DFT results

Task: estimate the r2SCANh result for Cu12SbO4(PO4)3 in P3m1.
Answer: calculated band gap E_g 0.58 eV

Q: What does r2SCAN meta-GGA give for Gd3Sc2Al3O12 garnet?
A: The volume is 12.0 A^3/atom.

Task: estimate the HSE06 hybrid DFT result for Cd2Zn2TeSe3 in C2.
Answer: calculated direct band gap 1.70 eV, calculated E_gap with SO coupling 1.53 eV, crystallographic density D_x 5.47 g/cm^3 and E_compound − E_competing phases 27 meV atom⁻¹

Q: What does HSE06 hybrid DFT give for CdZn2Te3 in Cc?
A: The calculated direct band gap is 2.00 eV.

Q: What does r2SCAN+rVV10 give for Sc3C(0001) surface in P-3m1?
A: The E_surf is 1.26 J m-2.

Task: estimate the r2SCAN meta-GGA result for YMnO3 in P63cm (remark: the magnetic order is undecided).
Answer: magnetization M 0.27 μ_B/atom
Experimentally, YMnO3 (hexagonal, P63cm) has a saturation moment per atom of 0.04 μB (in a saturating field, average per Mn over oxygen-deficient strained film on Al2O3 with coexisting ferromagnetic and antiferromagnetic regions, SQUID magnetometry).

Task: estimate the r2SCAN meta-GGA result for Ca3Ag2Zn2P4 in P-3m1.
Answer: compression modulus 70 GPa

Q: What does r2SCAN+rVV10 give for Sc5CN4 in I4/m?
A: The ΔE_f is -1.83 eV atom⁻¹.

Q: What does r2SCAN meta-GGA give for fluorine in an interstitial position in Hf5O2N5 in C2/m?
A: The binding energy E_b of one inserted F atom is 1.71 eV, the relaxation volume of one F interstitial is 7.2 Å^3 and the net spin moment change of the simulation cell after inserting one fluorine atom is 0.00 μ_B.

Task: estimate the r2SCANh result for TlPrTe2 in R-3m (remark: 4f levels left out).
Answer: calculated direct band gap 2.05 eV and calculated E_gap with SO coupling 1.19 eV

Task: estimate the RPBE result for the (001) surface of LaHg2Bi in P4/mmm (remark: relaxed again to a volume 9% larger than its try's).
Answer: OH adsorption energy (RPBE) -0.73 eV

Task: estimate the r2SCAN+U result for LuCrO4 in I41/amd.
Answer: magnetization M 0.17 μ_B/atom

Task: estimate the r2SCAN meta-GGA result for SrMg8Ga4 in I4/mmm (species: O2).
Answer: energy liberated on incorporation of O2 11.89 eV per molecule and gravimetric O2 uptake in the first step 2.9 %

Task: estimate the HSE06 with spin-orbit coupling where it matters, at 300 K result for AlSb3O6 in Cmc21.
Answer: density of states effective mass for electrons m_de with the HSE06 hybrid functional 2.47 mₑ

Task: estimate the r2SCAN+rVV10 result for AgBi6S9 in C2/m.
Answer: crystallographic density D_x 6.83 g/cm^3, E_compound − E_competing phases 46 meV atom⁻¹, E_coh 3.26 eV atom⁻¹ and electronic DOS g(E_F) 0.13 per eV per atom

Q: What does r2SCAN meta-GGA give for LaNi5Zn7 in Imm2?
A: The volume is 13.9 A^3/atom.

Q: What does r2SCAN+rVV10 give for Li4CuAgGe2 in R-3m?
A: The compression modulus is 59 GPa.

Q: What does r2SCAN meta-GGA give for Ti2NbAlB8 in P6/mmm?
A: The ΔE_f is -0.75 eV atom⁻¹.

Q: What does r2SCAN meta-GGA give for Sc2Ru5AlSi2(110) surface in P4/mbm?
A: The adsorption energy of H2O calculated with the r²SCAN functional is -1.05 eV, the adsorption energy of NH3 calculated with the r²SCAN functional is -1.17 eV and the adsorption energy of H2O relative to that of NH3 at the r²SCAN level is 0.118 eV.

Q: What does r2SCAN meta-GGA give for SmPd5As in P4/mmm (remark: 4f moments left out)?
A: The magnetization M is 0.00 μ_B/atom.

Task: estimate the r2SCAN meta-GGA result for Zr23TaN12 in Pmm2.
Answer: magnetization M 0.00 μ_B/atom

Q: What does HSE06 hybrid DFT give for CdGa4Sb4Se in R3m?
A: The calculated direct band gap is 0.69 eV, the calculated E_gap with SO coupling is 0.45 eV, the crystallographic density D_x is 5.48 g/cm^3 and the E_compound − E_competing phases is 7 meV atom⁻¹.

Task: estimate the r2SCAN meta-GGA result for the (10-2) surface of Ca2NiIrO6 in P21/c.
Answer: E_surf 1.30 J m-2

Task: estimate the r2SCAN+rVV10 result for SrSn3 in R-3m.
Answer: compression modulus 38 GPa